[revTPSS] Heusler Mn2VAl: lattice constant a = 5.762 Å [experiment: a = 5.874 Å (L21, 298 K)]
[BLYP] ZnWO4 (P2/c): highest phonon at Γ with LO-TO splitting = 844 cm⁻¹